DFT results

With HSE06 + spin-orbit coupling, we obtain for conduction-band electrons in BaP₄Te₂ [Pnma, #62] a Seebeck coefficient at 600 K (doping 1e+18 per cm³) of -548 μV/K, a Seebeck coefficient at 600 K (doping 1e+19 per cm³) of -354 μV/K, a Seebeck coefficient at 600 K (doping 1e+20 per cm³) of -187 μV/K and a Seebeck coefficient at 600 K (doping 1e+21 per cm³) of -89 μV/K.
Calculations on La3Ga5GeO14 [P321] with DFT-r2SCAN yield a formation energy of -2.64 eV per atom.
Calculations on PbS [P6₃mc, #186] with r2SCAN+rVV10 yield a mean on site force constant (Pb) of 60 N/m and a mean on site force constant (S) of 57 N/m.
With r2SCAN+rVV10, we obtain for Sr₂GeSe₂S₂ [Ama2, #40] (at 600 K) a lattice thermal conductivity within one 100 nm grain (a) of 0.56 W/(m K), a lattice thermal conductivity within one 100 nm grain (b) of 0.53 W/(m K) and a lattice thermal conductivity within one 100 nm grain (c) of 0.58 W/(m K).
Calculations on Mg₂MnO₄ [P4₁22, #91] with r2SCAN+U and HSE06 yield a strongest infrared line of 470 cm-1, a strongest infrared line's intensity of 769 km/mol, a total infrared intensity of 4882 km/mol and a highest polar longitudinal frequency of 764 cm-1.
Calculations on Ba2SnO2Se2 [I4/mmm] with DFT-r2SCAN yield a mean on site force constant (Ba) of 96 N/m, a mean on site force constant (Sn) of 192 N/m, a mean on site force constant (O) of 78 N/m and a mean on site force constant (Se) of 99 N/m.
Calculations on Cu₂ZnSiTeSe₃ [Cm, #8] with DFT-r2SCAN yield an elastic constant (C46) of -0.8 GPa.
Calculations on Pt₅Se₄ [P2₁/c, #14] with DFT-r2SCAN (remark: without LO-TO splitting) yield a highest zone-center phonon of 245 cm⁻¹.